DFT results

Compound & Symmetry & Theory & Remark & Result \\
\hline
Mg$_{2}$CaSr$_{3}$Ba$_{2}$Si$_{4}$O$_{16}$ & P3m1 & r2SCAN & - & electrons per atom (filled shells, Ba 5p) 5.9; band centre from the valence band top (filled shells, Ba 5p) -10.15 eV; electrons per atom (filled shells, Si 3p) 0.9; band centre from the valence band top (filled shells, Si 3p) -3.55 eV; electrons per atom (filled shells, O 2p) 5.3; band centre from the valence band top (filled shells, O 2p) -2.06 eV \\
Sn$_{3}$Ir$_{2}$Ca$_{2}$ & C2/m & r2SCAN & - & reflectance (450 nm) 44 %; reflectance (550 nm) 47 %; reflectance (633 nm) 46 %; reflectance (650 nm) 46 % \\
Zn$_{3}$Pt$_{2}$PdZr$_{3}$ & P$\bar{6}$2m & r2SCAN & - & states at Fermi level with spin-orbit coupling 0.54 per eV per atom \\
Ti$_{2}$Cs$_{2}$S$_{9}$ & R3 & r2SCAN+rVV10 & - & bulk over shear modulus 2.18; longitudinal sound speed 3.16 km/s; transverse sound speed 1.69 km/s; mean sound speed 1.88 km/s; Debye temperature 187 K; minimum lattice thermal conductivity 0.41 W/(m K) \\
La2Rh3CuSi4 & P-4m2 & r2SCAN & - & interband ε2 (0.5 eV) 98; interband ε2 (0.75 eV) 56; interband ε2 (1 eV) 36; interband ε2 (1.25 eV) 25; interband ε2 (1.5 eV) 14; interband ε2 (2 eV) 12 \\
RuWTi$_{2}$ & P4/mmm & r2SCAN & - & nearest neighbours (Ti–Ru) 2.67 Å; nearest neighbours (Ti–W) 2.73 Å \\
PdPt$_{2}$Si & Cmcm & r2SCAN & - & colour CIELAB (L*) 78; colour CIELAB (a*) 2; colour CIELAB (b*) 3; colour CIELAB (C*) 4 \\
Au3In & P63/mmc & HSE06 & - & computed band gap 0.00 eV \\
CaLaMgNbO6 & Cm & r2SCAN & - & electron density of states mass 5.3 m_e; effective density of conduction states at 300 K 3.1e+20 per cm³; distance to the next conduction band 0.13 eV; hole mass 3.3 m_e; hole density of states mass 9.5 m_e; effective density of valence states at 300 K 7.3e+20 per cm³ \\
Ga$_{4}$CuRhSc$_{2}$ & Amm2 & r2SCAN & - & colour CIELAB (L*) 77; colour CIELAB (a*) 4; colour CIELAB (b*) 4; colour CIELAB (C*) 6 \\
Ti3Rh4Al8 & Fm-3m & r2SCAN & - & bulk modulus 160 GPa \\
ScCuSb$_{2}$S$_{5}$ & Cmc2$_{1}$ & r2SCAN+rVV10 & - & energy above hull 16 meV/atom; cohesive energy 4.09 eV/atom; density 4.29 g/cm³; formation energy with spin-orbit coupling -0.829 eV/atom \\
V5Mo2Al & I4/mmm & r2SCAN & - & elastic constant (C11) 320 GPa; elastic constant (C12) 149 GPa; elastic constant (C13) 155 GPa; elastic constant (C33) 310 GPa; elastic constant (C44) 85.5 GPa; elastic constant (C66) 88.0 GPa \\
Ca2SeS & P4/mmm & r2SCAN & - & electron density of states mass 0.94 m_e; effective density of conduction states at 300 K 2.3e+19 per cm³; distance to the next conduction band 0.00 eV; hole mass 0.81 m_e; hole density of states mass 1.4 m_e; effective density of valence states at 300 K 4.3e+19 per cm³ \\
C$_{15}$H$_{13}$N$_{3}$ & P$\bar{1}$ & r2SCAN+rVV10 & - & energy above hull 193 meV/atom; cohesive energy 5.16 eV/atom; density 1.35 g/cm³ \\
InZn$_{2}$MgSr & Imm2 & r2SCAN & - & electrons per atom (filled shells, Zn 3d) 10; band centre from the Fermi level (filled shells, Zn 3d) -7.31 eV; electrons per atom (filled shells, In 5s) 1.7; band centre from the Fermi level (filled shells, In 5s) -5.45 eV; electrons per atom (filled shells, In 5p) 3.4; band centre from the Fermi level (filled shells, In 5p) -1.82 eV \\
TlMgIO6 & P312 & r2SCAN & - & distance to the next valence band 0.03 eV \\
OsCu$_{2}$Cl$_{6}$ & R$\bar{3}$ & r2SCAN+rVV10 & - & computed band gap 0.00 eV \\
HSQ & R$\bar{3}$ & HSE06 & - & computed band gap 8.09 eV \\
SnPd$_{14}$Y & P4/mmm & r2SCAN & - & nearest neighbours (Pd–Pd) 2.77 Å; nearest neighbours (Pd–Sn) 2.82 Å; nearest neighbours (Y–Pd) 2.82 Å \\
Mn2C & P-31m & r2SCAN & - & site moments (Mn) 2.54 μB \\
Ni$_{8}$Fe$_{4}$Y & I4/mmm & r2SCAN & - & site moments (Y) -0.17 μB; site moments (Fe) 2.87 μB \\
Al$_{4}$Zn$_{2}$Sc$_{3}$ & C2/m & r2SCAN & - & plasma frequency 4.17 eV; rms Fermi velocity 5.13 ×10⁵ m/s; resistivity times mean free path 15.6 ×10⁻¹⁶ Ω m²; lowest plasma frequency 3.88 eV; highest plasma frequency 4.65 eV; resistivity times mean free path along best axis 13.1 ×10⁻¹⁶ Ω m² \\
HfSc$_{3}$N$_{4}$ & Cmmm & r2SCAN & metallic, and in good metals electrons carry most of the heat & electronic thermal conductivity by Wiedemann Franz at 300 K 72 W/(m K); bulk over shear modulus 1.27; longitudinal sound speed 8.37 km/s; transverse sound speed 5.18 km/s; mean sound speed 5.72 km/s; Debye temperature 756 K; minimum lattice thermal conductivity 2.1 W/(m K) \\